First-principles data

Calculations on a neutral Ir antisite on the Fe site in WFeIr6 in P4/mmm (32-atom simulation cell, with respect to the elemental phases) with MACE-MPA-0 (machine-learned potential) yield a defect formation energy of 0.66 eV. With DFT-HSE06, we obtain for a neutral Zn monovacancy (site 4 of 4) in Cd3Zn4S7 in Cm (28-atom supercell) a calculated largest spacing between adjacent energy levels near the Fermi level of 2.483 eV and a calculated energy gap between occupied and unoccupied states of 0.000 eV.